Task: estimate the SevenNet-0 (machine-learned potential) result for the Ca-Al-Ga compound CaAlGa2 [Cmcm].
Answer: heat of formation -0.39 eV/atom